First-principles data

Task: estimate the MGGAC result for the point defect Cd_Sc in N3ScY2 (Cmc21) (16.7% Cd).
Answer: calculated largest energy gap near the Fermi level 1.614 eV and calculated energy gap between occupied and unoccupied states 0.000 eV

Q: What does PBEsol give for BiInMg2 (100) (Pmmn) (13.3 Å film) (remark: doubtful: the cells may differ in a second way, such as a distortion that only some of them made, so their differences needn't come from the stated change)?
A: The WF is 3.80 eV.

Task: estimate the MACE-MPA-0 (machine-learned potential) result for C4Ta7Zr (P3m1).
Answer: formation energy from the elements -0.62 eV atom⁻¹

Task: estimate the HISS result for Hf2IrO8Ti (010) (Cmm2) (10.1 Å film).
Answer: magnetization M 0.08 μB per atom

Q: What does HSE06 give for the point defect Ta_Nb in F6GaNb (P312) (1 in 6)?
A: The calculated largest energy gap near the Fermi level is 4.918 eV and the calculated energy gap between occupied and unoccupied states is 4.918 eV.

Task: estimate the LDA result for Y substituting for Ba (site 1 of 2) in 6H-BaRuO3 (P63/mmc) (1 in 6) (remark: doubtful: it includes the strain energy of another functional's geometry).
Answer: ΔE_sub -0.64 eV

Task: estimate the PET-MAD-S 1.6 (machine-learned potential) result for AgBCdHgSe4 (I-4).
Answer: formation energy from the elements -0.31 eV atom⁻¹

Task: estimate the PET-MAD-S 1.6 (machine-learned potential) result for O6PtRa2Sr (Fm-3m).
Answer: shear modulus (VRH average) 47.21 GPa, Young's modulus (Voigt–Reuss–Hill average) 122.9 GPa, elastic stiffness constant C11 234.0 GPa, elastic stiffness constant C12 37.81 GPa, elastic stiffness constant C44 27.54 GPa and Poisson's ratio (Hill) 0.301

Task: estimate the PBEsol result for Ca4Se3 (R-3m).
Answer: calculated band-gap energy 0.00 eV

Task: estimate the r2SCAN+SOC result for AsIn3NSb (010) (Cm) (4.1 Å film).
Answer: calculated minimum direct energy gap 1.927 eV

Q: What does PET-OMat-S (machine-learned potential) give for MoRh4 (I4/mmm)?
A: The bulk modulus B_0 is 240 GPa.

Task: estimate the HSE06 result for the point defect Ti_W (next to 6 V and 2 W) in V3W5 (Im-3m) (1 in 20).
Answer: DOS within ~0.4 eV of E_F 0.621 states/eV per atom

Task: estimate the rev-vdW-DF2 result for the (001) surface of Ba2Ca3Ag2 (C2/m) (8.8 Å film).
Answer: E_surf 0.53 J/m^2

Task: estimate the PBEsol result for Y2CS (R-3m).
Answer: DOS within ~0.4 eV of E_F 0.182 states/eV per atom

Task: estimate the r2SCAN result for the point defect Ag_Pt in Al3CuNi3Pt (P4mm) (1 in 4).
Answer: DOS within ~0.4 eV of E_F 0.400 states/eV per atom

Q: What does r2SCAN+rVV10 give for CoScSi2Ti (010) (C2/m) (3.9 Å film)?
A: The calculated band-gap energy is 0.00 eV.

Q: What does PBEsol give for Pt8Ti (100) (I4/mmm) (16.6 Å film)?
A: The DOS within ~0.2 eV of E_F is 1.040 states/eV per atom.

Task: estimate the SevenNet-l3i5 (machine-learned potential) result for Cl substituting for O in La5Sn3O (Fmmm) (1 in 4).
Answer: ΔE_sub 2.85 eV

Q: What does HSE06 give for the point defect Ti_Ge in GeSb2Te4 (R3m) (1 in 7) (remark: doubtful: it includes the strain energy of another functional's geometry)?
A: The ΔE_sub is -0.94 eV.

Q: What does AM05 give for Co4FeNi8 (100) (C2/m) (7.8 Å film)?
A: The magnetization M is 1.16 μB per atom.

Task: estimate the vdW-DF-cx result for Cr3Si-type Nb3Pt.
Answer: DOS within ~0.4 eV of E_F 1.119 states/eV per atom

Task: estimate the r2SCAN result for the neutral point defect Sn_Pd in GaPd4SnZn2 (P4/mmm) (32-atom cell, from the pure elements).
Answer: defect formation energy 2.44 eV

Q: What does r2SCAN give for Co9MoTa2 (0001) (P-3m1) (12.4 Å film)?
A: The DOS within ~0.2 eV of E_F is 1.017 states/eV per atom.

Q: What does HSE06 give for Mn2Fe3Pd3Ni2 (P4mm) (remark: not the ground state; doubtful: it includes the strain energy of another functional's geometry)?
A: The formation energy from the elements is -0.30 eV atom⁻¹.

Q: What does r2SCAN+rVV10 give for the point defect Sb_Bi in AuBiCs2 (Cmcm) (1 in 8)?
A: The calculated largest energy gap near the Fermi level is 1.206 eV and the calculated energy gap between occupied and unoccupied states is 1.206 eV.

Task: estimate the PBEsol result for the neutral point defect V_S (site 1 of 3) in Cd4HgS3Te2 (Cm) (30-atom cell).
Answer: calculated largest energy gap near the Fermi level 0.767 eV and calculated energy gap between occupied and unoccupied states 0.767 eV

Q: What does HSE06 give for an isolated sheet of Br6Ca2Mn (C2/m) (1 layer) (remark: doubtful: it includes the strain energy of another functional's geometry)?
A: The formation energy from the elements is -1.97 eV atom⁻¹.

Q: What does EAM (force field) give for the (110) surface of Pt3Au (Pmmm) (4.6 Å film)?
A: The E_surf is 1.07 J/m^2.

Q: What does TASK give for the point defect Mg_Ag in AgCsS3Te (P21/c) (1 in 4) (remark: doubtful)?
A: The calculated largest energy gap near the Fermi level is 1.498 eV.
When undoped AgCsS3Te (β-KAgTeS3 type) is measured, the band gap is 2.4 eV.

Task: estimate the r2SCAN result for the neutral point defect V_Rh in Mg3Rh4W (I4/mmm) (32-atom cell, from the pure elements).
Answer: defect formation energy 2.31 eV

Task: estimate the SCAN+rVV10 result for Pb3SeTe2 (P4/nmm) (remark: doubtful: it includes the strain energy of another functional's geometry).
Answer: formation energy from the elements -0.42 eV atom⁻¹

Task: estimate the PET-OMat-S (machine-learned potential) result for Ga2Ir2MgSc (11-20) (P-3m1) (8.7 Å film).
Answer: E_surf 1.37 J/m^2